DFT results

* FeZn₃ (112̄0) (No. 194): DFT-r2SCAN work function 4.39 eV
* Hf3CN (C2/m), (111) surface: DFT-r2SCAN work function 3.25 eV
* Ti₂MoC₃ (101̄2) (No. 194): DFT-r2SCAN work function 4.66 eV
* NdMnB4 (Pbam), (110) surface: DFT-r2SCAN work function 3.16 eV
* Sc6In2O (Fm-3m), (110) surface: DFT-r2SCAN work function 3.43 eV
* Sc₂Ti₃Sn₃ (0001) (No. 193): DFT-r2SCAN work function 3.07 eV
* TaTc (Pm-3m), (110) surface: DFT-r2SCAN work function 4.68 eV
* La2YMg2 (I4/mmm), (110) surface: DFT-r2SCAN work function 3.31 eV
* NbW₃ (101̄1) (No. 166): DFT-r2SCAN work function 3.64 eV
* Ru₂Al₄Si (101) (No. 62): DFT-r2SCAN work function 4.38 eV
* Fe3Cu (Fm-3m), (210) surface: DFT-r2SCAN work function 4.25 eV
* orthorhombic perovskite CaCoO₃ (021) (No. 62): DFT-r2SCAN work function 5.96 eV